DFT results

Crystal	Symmetry	Method	Long-wavelength limit of the optical refractive index n∞	Electronic part of the relative permittivity (εel)	589 nm refractive index	Long-wavelength birefringence	Birefringence Δn at 589 nm	Vd	observed
KErCl4	C2/c	r2SCAN+rVV10 shifted to the HSE06 gap	1.63	2.65	1.65	0.022	0.024	43	-
LiGeBO4	I-4	r2SCAN shifted to the HSE06 gap	1.67	2.77	1.68	0.016	0.016	69	refractive index 1.6857 (at 589 nm, middle principal value)